First-principles data

Within hybrid DFT (HSE06), SrK6Cl8 (No. 225) is found to have a ΔHf of -2.20 eV atom⁻¹.
CrCuTeO6 (No. 102) was studied in r2SCAN+U, where its ΔHf equals -1.39 eV atom⁻¹.
Hf2TiN3 (I4/mmm) was studied in DFT (r2SCAN), where its ΔHf equals -1.90 eV atom⁻¹.
ScCu2YTe4 (No. 10) was studied in r2SCAN+rVV10, where its ΔHf equals -0.97 eV atom⁻¹.